Simulation summary

Q: What does r2SCAN meta-GGA give for N-decorated O vacancy near the interface of amorphous SiO2 on amorphous InGaZnO4 (1.3 Å into the amorphous InGaZnO4 from interface 1) (remark: one site in one model; the glass itself may hold the carrier; the passivant doesn't stay bonded at the defect; includes a wider rearrangement of the stack; an unsure charge correction; the same calculation in HSE06 missed its lab check)?
A: The transition level above valence band of amorphous InGaZnO4 (+4/+3) is 0.71 eV.